According to HSEsol, AgSnSe2 [R-3m] has a cell volume per atom of 22.1 Å³ per atom. According to PBE, Dy$_3$NiAl$_3$Si$_2$ [P$\bar{6}$2m] has a cell volume per atom of 18.9 Å³ per atom. At the r2SCAN level, Zr$_2$TeSe [R3m] shows a mass per unit volume of 7.24 g/cm^3, an energy relative to the most stable decomposition products of 217 meV per atom, an E$_{coh}$ of 5.12 eV/atom and a density of states at the Fermi level of 0.51 per eV per atom. According to r2SCAN, KMnMoF6 [F-43m] has a maximum local moment m$_{max}$ of 4.21 Bohr magnetons, a saturation magnetization of 0.16 T and an energy of the lowest non-ferromagnetic order relative to the ferromagnetic state of -11.7 meV per magnetic atom. According to PBE, RbCaGaF$_6$ [F$\bar{4}$3m] has a mass per unit volume of 3.43 g/cm^3, an energy relative to the most stable decomposition products of 15 meV per atom and an E$_{coh}$ of 4.48 eV/atom. According to HSE06, Cd2TeSe [R3m] has a theoretical direct gap E$_g$^dir of 1.03 eV. According to HSE06, RbNaMg$_3$O$_4$ [Cm] has a theoretical energy gap of 4.22 eV. According to r2SCAN, Na$_3$Fe$_2$O$_4$ [C222$_1$] has an energy gain of noncollinear order over the lowest collinear state of 0.0 meV per magnetic atom, a frozen-geometry noncollinear (NCL) energy gain of 0.0 meV per magnetic atom, a stabilisation energy of non-coplanar magnetic order with respect to the lowest-energy planar or collinear order of 0.0 meV per magnetic atom, a stabilisation energy of the lowest-energy order found (collinear or non-collinear) with respect to the candidate's own magnetic order of 0.0 meV per magnetic atom, a net magnetisation per magnetic atom with non-collinear spins allowed of 0.50 Bohr magnetons and a net magnetization μ₀M with unconstrained spin directions of 0.10 T.